* amorphous SiO2 with a methylated surface, used as a model of SiOCH, having 2.8 Si-CH3 and 1.4 OH per square nanometer, reaction O-H* + HfCp(OMe)3 → O-Hf(C5H5)(OMe)2* + MeOH (HfCp(OMe)3 = (cyclopentadienyl)trimethoxohafnium), 1.45 nm² cell: r2SCAN+rVV10 (remark: not checked against measurements; one patch of a glass that a learned potential made; the slab may have a lower form) reaction energy (from the separated reactants to the adsorbed products) -1.36 eV, reaction energy (from the separated reactants to the separated products) -0.76 eV, desorption energy of the gaseous product 0.60 eV
* amorphous indium gallium zinc oxide with an atomic ratio of In:Ga:Zn = 2:3:1, O atom (bonded to 3 In at 2.09 to 2.16 Å), defect-free, quenched sample 1: LAK on r2SCAN geometries (remark: such values missed their lab check; a learned potential made the glass) quadrupole coupling C_Q of ¹⁷O 3.53 MHz
* (110)-oriented silicon with hydrogen surface termination outside the reaction site, band of the rock of SiH3 bonded to Si (2 modes per cell) at the reacting site after the step Si2H6(g) → Si2H5* + H* (at two bonded surface atoms (bare Si and bare Si)), 1.3 nm² cell: PBEsol (remark: the product may have lower forms) harmonic wavenumber (intensity-weighted mean) 480 cm-1
* gaseous WCp(CO)(NO)⁻, doublet, anion of: carbonyl(cyclopentadienyl)(nitrosyl)tungsten: ωB97X-D3(BJ) zero-point energy 2.718 eV
* melt-quenched amorphous InGaZnO4 (quench rate 3 K/ps), O vacancy (charge +1; the missing O was bonded to 2 Ga and 2 Zn; nearest metals Ga at 1.8 Å, Zn at 2.0 Å, Zn at 2.3 Å, Ga at 2.4 Å and Ga at 3.6 Å): LAK on r2SCAN geometries (remark: not checked against measurements; a learned potential made the glass; this form is never the stable one in HSE06) standard deviation of the whole ESR pattern from In, Ga and H hyperfine splittings 54.4 mT, standard deviation of the whole ESR pattern from In, Ga and H hyperfine splittings (without the nucleus that adds most) 5.3 mT, participation ratio of the spin (as a share of a cell of about 170 atoms) 0.051
* N on O's site in amorphous In2O3, at an O site originally bonded to In at 2.12 Å, In at 2.12 Å, In at 2.18 Å, In at 2.25 Å, Fermi level at the conduction band minimum, against ½N2 and ½O2: r²SCAN (remark: a learned potential made the glass; not checked against measurements, and a related check on crystals missed; one site in one model) formation energy (charge +1) 5.35 eV, formation energy (charge -1) 4.32 eV
* gaseous LaCp, name: (cyclopentadienyl)lanthanum: ωB97M-V//ωB97X-D3(BJ) (remark: not checked against measurements; spin-contaminated) anion vertical detachment energy 0.54 eV
* clean Si(001)-(2×1) with one subsurface As atom just below the reaction site, reaction PH3(g) → PH2* + H* (dissociative adsorption) at the two atoms of one dimer (bare Si and bare Si), 2.36 nm² cell: r2SCAN+rVV10 length of the new P-Si bond in the product 2.27 Å, length of the new H-Si bond in the product 1.49 Å
* hexagonal Ge (P63/mmc, no. 194), shear displacement of 1/3[1-100] across the (0001) slip plane, in the glide set: r²SCAN slip vector length 2.308 Å
* β-Si3N4(0001) with 6.0 × 10¹⁴ cm⁻² OH and 6.0 × 10¹⁴ cm⁻² NH, MoO2Cl2 adsorbed on a full inhibitor layer of bis(dimethylamino)dimethylsilane (bound by SiMe2(NMe2)2 + H* → SiC4H12N* + C2H7N; 2.0 per nm²), less one molecule per cell,, 1.50 nm² cell: transition-state theory on optB88-vdW//r2SCAN+rVV10 (remark: not checked against measurements; the slab has a lower form; with estimated vibrations) Arrhenius activation energy of molecular desorption (400 °C) 0.97 eV, log10 of the rate constant of molecular desorption in s⁻¹ (250 °C) 7.7, log10 of the rate constant of molecular desorption in s⁻¹ (400 °C) 9.8, log10 of the rate constant of molecular desorption in s⁻¹ (550 °C) 11.1
* dissociative ionization of gaseous SnF3(NH2) to SnF3⁺ + NH2 + 2e⁻ by electron impact: B2GP-PLYP-D3(BJ)//ωB97X-D3(BJ) (remark: not checked against measurements) thermochemical threshold energy at 0 K 13.25 eV
* wurtzite GaN (P63mc), vacancy of Ga next to interstitial H, net spin 2 μB at charge 0 and 1 μB at charge -1: HSE06 + one-dimensional multiphonon theory (remark: the spin is unsure; the carrier changes its orbital on the way; other routes probably dominate; such values missed their lab check badly, and real capture can be far faster) direct multiphonon capture cross-section at 300 K (hole capture at charge -1) 3.4e-18 cm², direct multiphonon capture cross-section at 150 K (hole capture at charge -1) 3.4e-18 cm², direct multiphonon capture cross-section at 450 K (hole capture at charge -1) 5.6e-18 cm², direct multiphonon capture coefficient at 300 K (hole capture at charge -1) 3.4e-11 cm³/s, activation energy of the capture cross-section near 300 K (hole capture at charge -1) 0.02 eV
* Zn and Nb co-doped wurtzite GaN (25% and 12.5% of cation sites, respectively), stress-free, one quasi-random Ga30Zn12Nb6N48 cell: r2SCAN+rVV10 (remark: not checked against measurements) longitudinal sound speed along c at open circuit 7.17 km/s
* gas-phase conversion of AlF3 to AlF2I via protonolysis by HI with release of HF: CCSD(T)//ωB97X-D3(BJ) (remark: the same calculation in ωB97M-V missed its lab check on activation energies; the saddle lies below the separated products; its basis overbinds saddles with such heavy atoms, so the barrier is probably too low) activation enthalpy at 298 K (from separated reactants, singlet path) -0.2 kJ/mol
* reaction MoH2Cp2* → MoH2(cyclo[CCHCHCHCH])(Cp)* + H* on Mo(321): rev-vdW-DF2 (remark: it probably has a faster way to split) C-H distance in the transition state (breaking bond) 1.58 Å, magnitude of the transition state's imaginary frequency (rigid slab) 1028 cm-1, net Bader charge on the adsorbate in the transition state -2.28 e, zero-point correction to the forward barrier -0.19 eV
* SrTiO3/BaZrO3 superlattice (perovskite structure, (110) orientation), 2 and 2 cation planes in turn, stress-free, space group P2, pseudocubic axes a ≤ b: r2SCAN+rVV10 (remark: this method missed its lab check; the cell is polar, so this may be a frozen ferroelectric's response; its symmetry isn't settled; omits the quantum motion that keeps real SrTiO3 non-polar) soft-mode frequency along a 131 cm-1, soft-mode frequency along b 38 cm-1, soft-mode frequency along c 131 cm-1, soft-mode share of the ionic permittivity along a 0.16, soft-mode share of the ionic permittivity along b 0.15, soft-mode share of the ionic permittivity along c 0.33
* previously adsorbate-free (100) face of MgO loaded with 2.8 HCl per square nanometer, 1.41 nm² cell: r2SCAN+rVV10 (remark: a rebuilt layer, which a real surface needn't reach) mean Bader charge before the modification (surface Mg bonded to 1 Cl of the added atoms) 1.74 e, mean Bader charge after the modification (surface Mg bonded to 1 Cl of the added atoms) 1.75 e, mean length of the intact back bonds to O before the modification (surface Mg bonded to 1 Cl of the added atoms) 2.095 Å, mean length of the intact back bonds to O after the modification (surface Mg bonded to 1 Cl of the added atoms) 2.143 Å
* Cu2O(100) with a bridging OH density of 5.6 nm⁻², as a model of the native oxide on Cu, MoCl5 adsorbed on a full inhibitor layer of ethanol (bound by EtOH + OH* → C2H5O* + H2O; 5.6 per nm²), 1.43 nm² cell: transition-state theory on r2SCAN+rVV10 (remark: not checked against measurements; the adsorbed precursor is ionized, so this holds only at about one per cell; with estimated vibrations) Arrhenius activation energy of molecular desorption (400 °C) 0.97 eV, log10 of the prefactor of molecular desorption in s⁻¹ (400 °C) 16.5, log10 of the rate constant of molecular desorption in s⁻¹ (250 °C) 7.2, log10 of the rate constant of molecular desorption in s⁻¹ (400 °C) 9.3, log10 of the rate constant of molecular desorption in s⁻¹ (550 °C) 10.6
* gas-phase reaction Pt(MeCp)Me3 + H2O → Pt(MeCp)Me2(OH) + CH4: transition-state theory on ωB97M(2)//PBE0-D3(BJ) (remark: not checked against measurements; the barrier from the reactants' complex may be much higher) log10 of the rate per molecule in s⁻¹ under 100 Pa of the co-reactant (200 °C) -18.9, log10 of the rate per molecule in s⁻¹ under 100 Pa of the co-reactant (300 °C) -15.2, log10 of the rate per molecule in s⁻¹ under 100 Pa of the co-reactant (400 °C) -12.5
* individual W atom on the (111) surface of Ir: r2SCAN+rVV10 (remark: this method missed its lab check on metal adatoms) adsorption energy from the free atom (negative if bound) -6.661 eV
* loss of H⁺ from [VOCl2(H2O)3]⁺ to give [VOCl2(OH)(H2O)2] in water: ωB97M-V/SMD//B3LYP-D4 with 12 explicit outer waters (remark: this method missed its lab check; the method's mean absolute error on like measurements is 1.6 log units; a species may have a lower form) pKa at 25 °C -5.4, standard Gibbs energy of reaction at 25 °C -30.8 kJ/mol
* amorphous In-Ga-Zn oxide (In:Ga:Zn = 1:3:2), O atom (bonded to 1 In and 2 Ga; 2.45 Å from the defect) at an O vacancy holding one H (charge +1; as H on metal; the missing O was bonded to 2 In and 1 Ga; nearest metals Ga at 1.8 Å, In at 2.1 Å, In at 2.2 Å, Ga at 3.1 Å and Ga at 3.2 Å): HSE06 on r2SCAN geometries (remark: such values missed their lab check; a learned potential made the glass) quadrupole coupling C_Q of ¹⁷O 6.10 MHz
* [In(SO4)(OH)(H2O)4] dissolved in water, octahedral, singlet, ligand bound by 1 sulfuryl O; ligand, in any protonation state: sulfate: B3LYP-D4/C-PCM with no outer waters highest harmonic wavenumber 3808 cm-1
* gas-phase reaction CoCp(C4H6) → CoCp + butadiene, C4H6: butadiene: ωB97M(2)//PBE0-D3(BJ) (remark: not checked against measurements; far from the other functionals) bond dissociation enthalpy at 298 K 413.7 kJ/mol
* cubic V (Im-3m, no. 229), one oxygen atom captured by a single vacancy, vacancies in equilibrium, under 1 bar each of H2O and H2, if no compound forms: RPBE on rescaled r2SCAN geometries (remark: not checked against measurements; run without spin, though r2SCAN would give the crystal moments) log10 of the solubility in O atoms per host atom (100 °C) -5.1, log10 of the solubility in O atoms per host atom (400 °C) -3.5, log10 of the solubility in O atoms per host atom (800 °C) -2.6
* OSG (SiCOH) with a Si-CH2-Si to Si-O-Si ratio of 1:3 (Si32C16O48H32 cell), one NO molecule: PBE0-D3(BJ) on r2SCAN+rVV10 geometries (remark: not checked against measurements; the glass is a bond-switching model; the search can miss sites where the gas takes an electron or reacts; in some cells a lower site may be missing) solution energy at the lowest site (from the free gas, negative if bound, median over 5 cells) -0.28 eV
* HfO2 in non-crystalline form, one Ar atom, at one cell's bottleneck, in a ring of 4 Hf and 4 O atoms, centred 2.03 Å from the nearest atom of the undisturbed glass, closest contact Ar to O 2.41 Å: PBE0-D3(BJ) on r2SCAN+rVV10 geometries (remark: not checked against measurements; a learned potential made the glass; bonds of the glass change; a lower path may be missing) barrier to permeation (highest point of the easiest path through the glass, relative to the free gas) 4.24 eV, barrier to diffusion (highest point of the easiest path through the glass, relative to the lowest site) 2.75 eV
* splitting of chemisorbed SiCl2F2 into adsorbed SiClF2 and a chlorine adatom on Si-terminated WSi2(112) with the tetragonal structure: RPBE//rev-vdW-DF2 (remark: the saddle is mainly another motion than the bond's breaking) energy of the transition state relative to the gas-phase reactant 0.84 eV
* 3.5 C atoms per nm² between two MnP-type NiSi(010) crystals, listed from the bottom up, close-packed rows parallel: LAK + Landauer transport (remark: the same calculation in r2SCAN missed its lab check on sharp joins of pure metals; an idealized interface) specific resistance 1.11 fΩ m², mean electron reflection probability 38.0 %, Landauer conductance per area 0.3433 ×10¹⁵ S/m²
* an extra Mg atom in amorphous TiO2, charge +2, Fermi level at mid-gap, mean over cells' lowest sites: PBEsol on r2SCAN geometries (remark: not checked against measurements; a learned potential made the glass) solution energy (against bulk Mg) -5.18 eV, solution energy (against a free Mg atom) -6.89 eV
* amorphous ZrF4, reaction Zr(CH3)2* + F* + CH4(g) → Zr(CH3)3* + HF(g) at a top Zr atom (originally bonded to 6 F), 1.39 nm² cell: rev-vdW-DF2//r2SCAN+rVV10 (remark: not checked against measurements; one site of one small amorphous model) reaction energy of the ligand's uptake 2.92 eV
* cubic Au (Fm-3m, no. 225), substrate-free layer, 0.24 nm thick, parallel to the (111) plane, 1 atomic layer: PBEsol on rescaled r2SCAN geometries density of states at the Fermi level 0.248 states/(eV atom)